First-principles data

When La2PtGe (Amm2, #38) is calculated with anisotropic Eliashberg theory in r2SCAN, the superconducting temperature by anisotropic Eliashberg theory in r2SCAN is 0.0 K.